DFT results

Compound; Case; Method; Remark; Result
HCl-assisted H2O2 oxidation of the Si-Si bond of the Si model cluster SiH(SiH3)2-SiH3 in aqueous solution; 3 further explicit waters, etchant at 1 mol/L, its parts already together, one-step oxidation; ωB97M-V/SMD//B3LYP-D4; this method missed its lab check; "Δ‡G at 25 °C (greatest increase from the reactants or any preceding local minimum) 142.9 kJ mol⁻¹; decadic logarithm of the Eyring–Polanyi rate per bond in s⁻¹ at 25 °C with the pre-formed etchant complex at 1 mol dm⁻³ -12.2"
the aqueous cleavage of the Si-C bond of Si(OH)2F-CH3 (a cluster model of a low-k organosilicate) by F⁻; 3 further explicit waters, etchant at 1 mol/L, associative path; r2SCAN-D4/SMD//B3LYP-D4; this method missed its lab check; "Δ‡G at 25 °C (greatest increase from the reactants or any preceding local minimum) 151.7 kJ mol⁻¹; log10(k_Eyring/s⁻¹) per bond at 25 °C with 1 mol/L etchant -13.8"
oxidation of the Ge–Si bond in the SiGe cluster model Ge(SiH3)(OH)2-SiH3 by HO2⁻ in water; 3 further explicit waters, etchant at 1 mol/L, an alternative to the lowest path found, multistep oxidation; r2SCAN-D4/SMD//B3LYP-D4; "this method missed its lab check; ωB97M-V's barriers for Ge and SiGe are far above those from measured etch rates"; Δ‡G at 25 °C (greatest increase from the reactants or any preceding local minimum) 16.9 kJ mol⁻¹
the aqueous cleavage of the Si-F bond of Si(OH)2F-F by water (helped by HF); 3 further explicit waters, etchant at 1 mol/L, an alternative to the lowest path found, associative path; r2SCAN-D4/SMD//B3LYP-D4; this method missed its lab check; Δ‡G at 25 °C (greatest increase from the reactants or any preceding local minimum) 52.8 kJ mol⁻¹
aqueous reaction of H3PO4 with Si(NH2)(OH)2–NH2 (a molecular model of silicon nitride) to cleave the Si–N linkage; 3 further explicit waters, etchant at 1 mol/L, associative path; PBE0-D3(BJ)/SMD//B3LYP-D4; "this method missed its lab check; ωB97M-V's Si-N barriers are far below those from measured etch rates"; "Δ‡G at 25 °C (greatest increase from the reactants or any preceding local minimum) 36.5 kJ mol⁻¹; log10(k_Eyring/s⁻¹) per bond at 25 °C with 1 mol/L etchant 6.4"
the aqueous cleavage of the Sn-O bond of Sn(CH3)(OH)2-OSn(OH)2CH3 (a cluster model of a tin-oxo resist) by NH3; 3 further explicit waters, etchant at 1 mol/L, an alternative to the lowest path found, a path on which the metal first binds the new group; PBE0-D3(BJ)/SMD//B3LYP-D4; "this method missed its lab check; the metal has fewer neighbors than in many solids, so may react far more easily than its film; the metal may hold too few waters; ωB97M-V's barriers on metals are below measured ones; forms with a further bridge, which can be much lower, were left out"; Δ‡G at 25 °C (greatest increase from the reactants or any preceding local minimum) 26.4 kJ mol⁻¹
Si–Si bond cleavage by aqueous F⁻ at the (100)-like Si(OH)F-Si edge site of the H-terminated Si10 cage cluster; 3 further explicit waters, etchant at 1 mol/L, associative path; ωB97M-V/C-PCM//B3LYP-D4; this method missed its lab check; "Δ‡G at 25 °C (greatest increase from the reactants or any preceding local minimum) 21.7 kJ mol⁻¹; log10(k_Eyring/s⁻¹) per bond at 25 °C with 1 mol/L etchant 9.0"
the aqueous cleavage of the Si-H bond of SiH2(GeH3)-H (a cluster model of SiGe) by OH⁻; 3 further explicit waters, etchant at 1 mol/L, associative path; PBE0-D3(BJ)/SMD//B3LYP-D4; this method missed its lab check; "Δ‡G at 25 °C (greatest increase from the reactants or any preceding local minimum) 66.3 kJ mol⁻¹; log10(k_Eyring/s⁻¹) per bond at 25 °C with 1 mol/L etchant 1.2"